Calculated properties

[r2SCAN] Ir9Ni6Nb3Hf2 in R-3m: density = 16.00 g/cm³, energy above competing phases = 37 meV/atom, cohesive energy = 6.77 eV/atom, states at Fermi level = 0.40 per eV per atom
[r2SCAN+rVV10] RbNaIn2Te4 in I422: density = 5.22 g/cm³, energy above competing phases = 16 meV/atom, cohesive energy = 2.94 eV/atom